Computed values

At the r2SCAN meta-GGA level, Cu3As5TeO18 (P321) shows a net magnetic moment of 0.07 μB/atom. According to r2SCAN meta-GGA, Al5Si18C20PN4 (Pm) has a net magnetic moment of 0.00 μB/atom. According to r2SCAN meta-GGA, orthorhombic K₃LiMgNiAs₂S₂ (P222₁, No. 17) has a net magnetic moment of 0.00 μB/atom. At the r2SCAN+rVV10 level, triclinic BaSe₃S₄ (P1̄, No. 2) shows a net magnetic moment of 0.00 μB/atom. At the r2SCAN meta-GGA level, monoclinic LiSr₂AlAs₂Se (P2/m, No. 10) shows a net magnetic moment of 0.00 μB/atom. At the HSE06+D3 level, stibioclaudetite (SbAsO3) (P21/c) shows a net magnetic moment of 0.00 μB/atom. At the r2SCANh level, cubic Ga₂₆BiAs₂₇ (F4̄3m, No. 216) shows a net magnetic moment of 0.00 μB/atom. According to r2SCAN+rVV10, SeO3 (R-3) has a net magnetic moment of 0.00 μB/atom. At the DFT (PBEsol) level, NaRh5In4 (C2/m) shows a net magnetic moment of 0.00 μB/atom. At the r2SCAN+rVV10 level, rhombohedral Tl₃MgCdTa₃O₁₄ (R3̄m, No. 166) shows a net magnetic moment of 0.00 μB/atom. According to r2SCAN meta-GGA, rhombohedral CoNi₂Cu₄ (R3̄m, No. 166) (remark: the magnetic order is undecided) has a net magnetic moment of 0.47 μB/atom. At the r2SCAN meta-GGA level, rhombohedral Sc₃Ti₂N₅ (R3̄m, No. 166) shows a net magnetic moment of 0.00 μB/atom.